calcium metagermanate perovskite in #62, H interstitial; DD-RSH-CAM; E(+/0) - E_VBM 5.15 eV; E_CBM - E(+/0) 0.02 eV
monoclinic zirconium dioxide in #14, pair made of a Zr vacancy and Ta substituting for Zr; r2SCAN (remark: v_Zr can rearrange into a lower defect); binding energy for Ta_Zr⁺ + V_Zr⁴⁻ → (Ta_Zr-V_Zr)³⁻ (positive means attraction) 1.02 eV